Calculated properties

We ran r²SCAN on Ca4ZnO5 (space group R-3m) and found that its ΔEf is -2.85 eV atom⁻¹.

We ran HSE06 on ZnMn3Sc8O16 (space group P-4m2, no. 115) and found that its ΔEf is -3.18 eV atom⁻¹.

We ran r²SCAN on calcium magnesium silicide (CaMgSi) (space group Pnma, no. 62) and found that its ΔEf is -0.50 eV atom⁻¹.

When CsAsS6 (space group Pmn2_1, no. 31) (NM calculation) is calculated with r2SCAN+rVV10, the ΔEf is -0.39 eV atom⁻¹.

When IrIn31Sb32 (space group Cm, no. 8) is calculated with r²SCAN, the ΔEf is -0.22 eV atom⁻¹.

We ran r2SCAN+rVV10 on ordered Mg0.5Cd0.5SiP2 (space group Pc, no. 7) and found that its ΔEf is -0.40 eV atom⁻¹.

We ran r2SCAN+rVV10 on CaCdIn4Se4S4 (space group F-43m, no. 216) and found that its ΔEf is -0.89 eV atom⁻¹.

When Ca2Pd3O5 (space group Cccm) is calculated with r²SCAN, the ΔEf is -1.67 eV atom⁻¹.

When SrAgVO4 (space group P2_1/c, no. 14) is calculated with r²SCAN, the ΔEf is -2.41 eV atom⁻¹.

We ran r²SCAN on Rh4Pd4Zn6Te (space group P4mm, no. 99) and found that its ΔEf is -0.46 eV atom⁻¹.

We ran HSE06 on Ba3Bi2(PO4)4 (space group C2/c) and found that its ΔEf is -2.53 eV atom⁻¹.

When Y11ThTa3TcO28 (space group P2, no. 3) is calculated with r²SCAN, the ΔEf is -3.63 eV atom⁻¹.

When LiSbS2 (space group R-3, no. 148) is calculated with HSE06, the ΔEf is -0.72 eV atom⁻¹.

We ran r²SCAN on Be4HfO6 (space group I-42m, no. 121) and found that its ΔEf is -3.00 eV atom⁻¹.

We ran r²SCAN on Zr5ZnGe3 (space group P6_3/mcm, no. 193) and found that its ΔEf is -0.76 eV atom⁻¹.

We ran r2SCANh on In16Ga15Ge2P31 (space group R3m) and found that its ΔEf is -0.38 eV atom⁻¹.

We ran r²SCAN on Li2Mg5Ga4Te12 (space group Pc) and found that its ΔEf is -0.80 eV atom⁻¹.

We ran r²SCAN on SmCu(CN2)2 (space group R-3m, no. 166) and found that its ΔEf is -0.41 eV atom⁻¹.

When Nb4IrB4 (space group Immm, no. 71) is calculated with r²SCAN, the ΔEf is -0.77 eV atom⁻¹.

We ran HSE06+D3 on HgCd3Ge2S8 (space group P-4) and found that its ΔEf is -0.53 eV atom⁻¹.

When InGa2N3 (space group Cmc2_1, no. 36) is calculated with HSEsol, the ΔEf is -0.44 eV atom⁻¹.

We ran r2SCAN+rVV10 on In12GeSi12Se35 (space group Cm, no. 8) and found that its ΔEf is -0.57 eV atom⁻¹.

We ran r²SCAN on KBa2CoN3 (space group P2_1/m, no. 11) and found that its ΔEf is -0.43 eV atom⁻¹.

When Pd5Te (space group P-62m, no. 189) is calculated with r²SCAN, the ΔEf is -0.19 eV atom⁻¹.

We ran r²SCAN on KNb8O14 (space group P6_3/mmc, no. 194) and found that its ΔEf is -2.56 eV atom⁻¹.

When Sc2WO6 (space group P321, no. 150) is calculated with r²SCAN, the ΔEf is -3.22 eV atom⁻¹.

We ran r2SCAN+rVV10 on Ta10Se5S14 (space group R3) and found that its ΔEf is -1.16 eV atom⁻¹.

When sodium metathioantimonite (NaSbS2) (space group R3, no. 146) is calculated with r²SCAN, the ΔEf is -0.71 eV atom⁻¹.

We ran r²SCAN on CdScO2 (space group R-3m, no. 166) and found that its ΔEf is -2.51 eV atom⁻¹.

When Al8NbMo3N16H8 (space group P-3m1) is calculated with r²SCAN, the ΔEf is -0.97 eV atom⁻¹.

When Ni2As (space group Cmc21) is calculated with r²SCAN, the ΔEf is -0.24 eV atom⁻¹.

We ran r²SCAN on Sn9As6OS2 (space group P31m, no. 157) and found that its ΔEf is -0.17 eV atom⁻¹.